Computed values

Ir5RhSc6 (Cmmm) | r2SCAN | states at the Fermi level 0.21 per eV per atom